Simulation summary

| formula | case | method | remark | result |
|---|---|---|---|---|
| amorphous Al2O3 with 7.2 OH per nm² | inhibitor layer of (tert-butyl)(dimethylamino)dimethylsilane (bound by SiMe2(tBu)(NMe2) + H* → SiC6H15* + C2H7N), 1.11 nm² cell | r2SCAN+rVV10 | this method missed its lab check on layers' densities and losses; one patch of a glass that a learned potential made; the slab has a lower form; this layer may not form | differential reaction energy per molecule between coverages of 0 and 0.9 nm⁻² -1.30 eV; differential reaction energy per molecule between coverages of 0.9 and 1.8 nm⁻² -1.22 eV; differential reaction energy per molecule between coverages of 1.8 and 2.7 nm⁻² -0.06 eV |
| bare W(110) surface | ordered monolayer of the amine C8H19N (R-NH2 → RNH2*, R = octyl) | rev-vdW-DF2 | not checked against measurements; a small difference, which magnifies errors | reaction energy ΔEr per molecule inserted into the monolayer (from 3.54 to 4.04 molecules/nm², negative if downhill) -1.1 eV; reaction energy ΔEr per molecule inserted into the monolayer (from 4.04 to 4.72 molecules/nm², negative if downhill) -1.5 eV |
| clean Ru(0001) surface | inhibitor layer of phenylphosphonic acid (bound by PhPO3H2 → PC6H6O3* + ½ H2), slab cell with a surface area of 1.57 nm² | r2SCAN+rVV10 | this method missed its lab check on layers' densities and losses | differential reaction energy per molecule between coverages of 0 and 0.6 nm⁻² -4.53 eV; differential reaction energy per molecule between coverages of 0.6 and 1.3 nm⁻² -4.46 eV; differential reaction energy per molecule between coverages of 1.3 and 1.9 nm⁻² -4.39 eV; differential reaction energy per molecule between coverages of 1.9 and 2.5 nm⁻² -1.19 eV |
| bare TiN(100) slab | inhibitor layer of diethyl disulfide (bound by Et2S2 → 2 C2H5S*), slab cell with a surface area of 1.78 nm² | r2SCAN+rVV10 | this method missed its lab check on layers' densities and losses | differential reaction energy per molecule between coverages of 0 and 0.6 nm⁻² -2.97 eV; differential reaction energy per molecule between coverages of 0.6 and 1.1 nm⁻² -2.88 eV; differential reaction energy per molecule between coverages of 1.1 and 1.7 nm⁻² -2.88 eV; differential reaction energy per molecule between coverages of 1.7 and 2.2 nm⁻² -2.69 eV |
| Cu2O(100) with 5.6 bridging OH per 100 Å² (model for the native oxide on copper) | inhibitor layer of acetic acid (bound by AcOH + OH* → C2H3O2* + H2O), slab cell with a surface area of 1.43 nm² | r2SCAN+rVV10 | this method missed its lab check on layers' densities and losses | differential reaction energy per molecule between coverages of 0 and 0.7 nm⁻² -0.24 eV; differential reaction energy per molecule between coverages of 0.7 and 1.4 nm⁻² -0.23 eV; differential reaction energy per molecule between coverages of 1.4 and 2.1 nm⁻² -0.30 eV; differential reaction energy per molecule between coverages of 2.1 and 2.8 nm⁻² -0.21 eV; differential reaction energy per molecule between coverages of 2.8 and 3.5 nm⁻² -0.29 eV; differential reaction energy per molecule between coverages of 3.5 and 4.2 nm⁻² -0.25 eV |
| bare rutile TiO2(110) | ordered monolayer of the phosphonic acid C12H27O3P (R-PO(OH)2 → RPO3H* + H*, R = dodecyl, H* on a surface anion) | BEEF-vdW on rev-vdW-DF2 geometries | not checked against measurements; sensitive to the slab's thickness; a small difference, which magnifies errors; at one density or more, not every molecule is bonded to the surface; at one density or more, protons moved, so the layer isn't quite the equation's product | reaction energy ΔEr per molecule inserted into the monolayer (from 3.49 to 5.23 molecules/nm², negative if downhill) -0.8 eV |
| bare Cu(100) surface | ordered monolayer of the carboxylic acid C13H26O2 (R-COOH → RCOO* + ½ H2, R = dodecyl) | optB88-vdW on rev-vdW-DF2 geometries | not checked against measurements; a small difference, which magnifies errors | reaction energy ΔEr per molecule inserted into the monolayer (from 3.94 to 4.51 molecules/nm², negative if downhill) -2.4 eV; reaction energy ΔEr per molecule inserted into the monolayer (from 4.51 to 5.26 molecules/nm², negative if downhill) -2.6 eV |
| a-SiO2 with an OH site density of 4.1 sites/nm² | inhibitor layer of benzoic acid (bound by PhCOOH + OH* → C7H5O2* + H2O), slab cell with a surface area of 1.45 nm² | rev-vdW-DF2//r2SCAN+rVV10 | r2SCAN+rVV10 missed its lab check on layers' densities and losses; one patch of a glass that a learned potential made; the slab has a lower form | differential reaction energy per molecule between coverages of 0 and 0.7 nm⁻² -0.36 eV; differential reaction energy per molecule between coverages of 0.7 and 1.4 nm⁻² -0.02 eV; differential reaction energy per molecule between coverages of 1.4 and 2.1 nm⁻² 0.13 eV; differential reaction energy per molecule between coverages of 2.1 and 2.8 nm⁻² 0.09 eV; differential reaction energy per molecule between coverages of 2.8 and 3.4 nm⁻² 0.13 eV; differential reaction energy per molecule between coverages of 3.4 and 4.1 nm⁻² 0.60 eV |
| a-HfO2 with an OH site density of 6.7 sites/nm² | inhibitor layer of hexanethiol (bound by HexSH + OH* → C6H13S* + H2O), slab cell with a surface area of 1.19 nm² | r2SCAN+rVV10 | this method missed its lab check on layers' densities and losses; one patch of a glass that a learned potential made; the full layer is unfavourable at 200 °C and 100 Pa | differential reaction energy per molecule between coverages of 3.3 and 4.2 nm⁻² 0.08 eV; differential reaction energy per molecule between coverages of 4.2 and 5 nm⁻² 0.67 eV |
| clean (001) surface of C54-TiSi2 | inhibitor layer of acetic acid (bound by AcOH → C2H3O2* + H*), slab cell with a surface area of 1.57 nm² | r2SCAN+rVV10 | this method missed its lab check on layers' densities and losses; the slab has a lower form | differential reaction energy per molecule between coverages of 0 and 0.6 nm⁻² -2.67 eV; differential reaction energy per molecule between coverages of 0.6 and 1.3 nm⁻² -2.64 eV; differential reaction energy per molecule between coverages of 1.3 and 1.9 nm⁻² -2.36 eV; differential reaction energy per molecule between coverages of 1.9 and 2.6 nm⁻² -1.99 eV; differential reaction energy per molecule between coverages of 2.6 and 3.2 nm⁻² -2.36 eV; differential reaction energy per molecule between coverages of 3.2 and 3.8 nm⁻² -1.10 eV |
| pristine (001) facet of monoclinic-phase WO3 | ordered monolayer of the thiol C6H5F9S (R-SH → RS* + H*, R = 1H,1H,2H,2H-perfluorohexyl, H* on a surface anion) | optB88-vdW on rev-vdW-DF2 geometries | not checked against measurements; a small difference, which magnifies errors; at one density or more, protons moved, so the layer isn't quite the equation's product | reaction energy ΔEr per molecule inserted into the monolayer (from 1.84 to 3.69 molecules/nm², negative if downhill) -1.8 eV |
| bare Mo(110) | inhibitor layer of methanesulfonic acid (bound by MeSO3H → CH3SO3* + ½ H2), 1.54 nm² cell | r2SCAN+rVV10 | this method missed its lab check on layers' densities and losses | differential reaction energy per molecule between coverages of 3.9 and 4.6 nm⁻² -2.50 eV; differential reaction energy per molecule between coverages of 4.6 and 5.2 nm⁻² -2.14 eV; differential reaction energy per molecule between coverages of 5.2 and 5.9 nm⁻² -1.34 eV; differential reaction energy per molecule between coverages of 5.9 and 6.5 nm⁻² 0.97 eV |